Ba2Sr2Ti2Te7Se in P1 (at 4 GPa) was studied in PBEsol, where its V/N equals 30.2 Å3/atom. ordered ScGa0.5Al1.5 in No. 166 was studied in r2SCAN, where its product of resistivity and electron mean free path along the c direction equals 14.11 10⁻¹⁶ Ω m². NiZnGa in No. 74 was studied in PBEsol (remark: without LO-TO splitting), where its ω_max(Γ) equals 318 1/cm. V3Se2 in No. 139 (using the Nb3Se2 cell parameters) was studied in LDA, where its DOS near EF (about ±0.2 eV) equals 1.087 states/eV per atom. Within PBEsol, SrGaP in No. 129 is found to have a density ρ of 4.011 g/cc, an avg. NN distance rNN of 2.508 angstrom, an a of 4.247 angstrom, a lattice parameter c of 8.645 angstrom and a first-shell ⟨d⟩ at the Ga site of 2.260 angstrom. InGaSTe2 in Cc was studied in GW (G0W0@HSE06), where its calculated smallest direct gap equals 2.542 eV. Within rSCAN, Hf2Zr3Ga in P4/mmm (remark: doubtful: it includes the strain energy of another functional's geometry) is found to have a ΔHf of -0.16 eV/atom. Within PBEsol, KRbAl2O4 in No. 82 is found to have an average electron effective mass of 0.40 m_e.